With PBEsol, we obtain for Cu3PSb (P-6m2) a theoretical density of 6.184 g/cm³, an average nearest-neighbour interatomic distance of 2.268 Å, a lattice constant a of 3.992 Å, a c-axis lattice parameter of 6.682 Å and an average distance from the Sb site to its 6 nearest neighbors of 2.595 Å.

With PBE, we obtain for NbCr (R-3m) a theoretical density of 7.833 g/cm³, an average nearest-neighbour interatomic distance of 2.617 Å, a lattice constant a of 3.011 Å, a c-axis lattice parameter of 11.73 Å and an average distance from the Cr site to its 6 nearest neighbors of 2.617 Å.

With PBE, we obtain for Mn2AlP2 (Cmmm) a theoretical density of 4.196 g/cm³, an average nearest-neighbour interatomic distance of 2.414 Å, a lattice constant a of 3.784 Å, a b lattice parameter of 15.35 Å, a c-axis lattice parameter of 2.709 Å and an average distance from the P site to its 2 nearest neighbors of 2.381 Å.

Calculations on hexagonal YAlO3 (P63/mmc) with PBE yield a theoretical density of 4.538 g/cm³, an average nearest-neighbour interatomic distance of 1.951 Å, a lattice constant a of 3.473 Å, a c-axis lattice parameter of 11.48 Å and a minimum distance from Al to any other atom of 1.830 Å. Measurements on it find a = 3.68, c = 10.52 Å ((1,0)-type). Measurements on YAlO3 (perovskite, Pnma) find a density of 5.37 g/cm³ (single crystal).